Compound  Symmetry  System  Functional  Remark  Result
wurtzite aluminum nitride  -  neutral Al self-interstitial, 36-atom cell  r²SCAN  doubtful  net spin moment of the cell 0.999 μB
Ga4Te3Se  No. 156  neutral Se on the Ga site (site 4 of 4), under +2.25% of biaxial strain in the (0001) plane, 32-atom cell  PBE+D4  -  net spin moment of the cell 0.924 μB; largest spin moment on one atom 0.510 μB
MgZn2O3  No. 156  Cu substituting for Zn (site 3 of 4), 8.33% Cu  PBEsol  doubtful  net spin moment of the cell 0.998 μB; largest spin moment on one atom 0.547 μB
GaAl3P3As  No. 25  neutral vacant P site (site 3 of 3), 32-atom cell  LDA  doubtful  net spin moment of the cell 0.000 μB; largest spin moment on one atom 0.000 μB